Formula	Symmetry	Case	Functional	Result
perovskite SrHfS3	Pnma	(100) surface, 14.1 Å film	PBEsol	surface energy σ 0.7 J m-2
(100)-oriented double perovskite Ba2CaReO6 surface	I4/m, #87	11.8 Å thin film	MGGAC	E_vac − E_F 2.7 eV
V5Al2C3	R-3m	neutral C vacancy (site 2 of 2), 40-atom cell, from the pure elements	PBEsol	E_f 1.5 eV
rhombohedral Pd2Sn4Sb	R-3m, #166	-	r2SCAN	formation energy from the elements -0.2 eV atom⁻¹
Y3Rh2PdIn3	P-62m	(10-10) surface, 19.4 Å film	r2SCAN	mean NN distance 2.820 Å; slab thickness between the outermost nuclei 17.95 Å; separation of the closest pair of atoms 2.731 Å
monoclinic SnSi3C	Cm, #8	-	PET-OMAD-S (machine-learned potential)	compression modulus 85 GPa
monoclinic SrCa2Cu3O6	C2/m, #12	-	SevenNet-0 (machine-learned potential)	mean atomic volume 13 A^3/atom
orthorhombic SrCdH4F8	F222, #22	-	PBEsol	median ħω of optical transitions 14.52 eV; ΔH_mix relative to SrH2F4 (Fddd) and CdH2F4 (Fddd) 2.193 meV atom⁻¹; polycrystalline shear modulus in the Voigt-Reuss-Hill approximation 17.75 GPa; aggregate Young's modulus Y (VRH) 48.33 GPa; maximum zone-centre vibrational frequency of the computational cell 1692 1/cm; Poisson's ratio (Hill) 0.362